Calculated properties

Compound  Symmetry  System  Method  DOS within ~0.4 eV of E_F [states/eV per atom]
MoSi5C6  Cm, #8  B at the C position (B_C) (site 6 of 6), substitution level 1/18  r2SCAN  0.202